DFT results

ScGaS$_{3}$ in P3m1 by PBE+D3(BJ) → cell parameter a 3.696 angstrom, length of lattice vector c 8.895 angstrom, ρ$_{calc}$ 3.327 g/cm3, mean nearest-neighbour distance 2.361 angstrom, average interlayer spacing 8.895 angstrom
TiSiO$_{4}$ in Cmmm by PBE → cell parameter a 6.298 angstrom, cell parameter along the b axis 6.363 angstrom, length of lattice vector c 2.804 angstrom, ρ$_{calc}$ 4.137 g/cm3, mean nearest-neighbour distance 1.840 angstrom, minimum atomic pair distance r$_{min}$ 1.820 angstrom
Li$_{3}$Al$_{2}$GaO$_{6}$ in C2/m by r2SCAN → cell parameter a 4.911 angstrom, cell parameter along the b axis 8.507 angstrom, length of lattice vector c 5.025 angstrom, ρ$_{calc}$ 4.024 g/cm3, mean nearest-neighbour distance 1.961 angstrom, lattice angle β of the conventional cell 109.0 degrees
CdZnSn2O6 in R3, Al substituting for Cd, 1 in 4 by LDA → cell parameter a 5.352 angstrom, length of lattice vector c 14.07 angstrom, mean dopant-site bond length (CN = 6) 2.009 angstrom, volume change per atom -1.681 %
HfTaC$_{2}$ in R-3m, scandium replacing tantalum (Sc$_{Ta}$), with 14.3% scandium by PBEsol → cell parameter a 3.198 angstrom, length of lattice vector c 15.71 angstrom, mean dopant-site bond length (CN = 6) 2.277 angstrom, volume change per atom 0.613 %
AlPb$_{11}$S$_{4}$Se$_{4}$Te$_{4}$ in P3m1 by r2SCAN → cell parameter a 8.812 angstrom, length of lattice vector c 10.66 angstrom
Ga$_{3}$AlP$_{4}$ in Amm2, indium replacing gallium (In$_{Ga}$) (site 2 of 2), substituted fraction x = 1/12 by PBE → cell parameter a 3.916 angstrom, cell parameter along the b axis 7.825 angstrom, length of lattice vector c 11.06 angstrom, mean dopant-site bond length (CN = 4) 2.530 angstrom, volume change per atom 1.498 %
In$_{3}$GaAsSb$_{3}$ in Pmm2 by PBEsol → cell parameter a 4.463 angstrom, cell parameter along the b axis 4.468 angstrom, length of lattice vector c 12.63 angstrom